First-principles data

We ran optB88-vdW//rev-vdW-DF2 on MoO₂(C₂H₅)F* → MoO₂(C₂H₄)F* + H* on Mo(110) (remark: this method puts whole depositions too far uphill) and found that its reaction energy at infinite separation of the adsorbed species is -0.71 eV. We ran r2SCAN+rVV10//rev-vdW-DF2 on H loss from cyclo[C(CH₂CH₃)CH₂CH₂CH₂CH₂CH₂]* to the surface, giving cyclo[C(CH₂CH₃)CH₂CH₂CH₂CH₂CH]* + H*, on Ru(101̄1) (remark: not checked against measurements) and found that its reaction energy at infinite separation of the adsorbed species is -0.81 eV.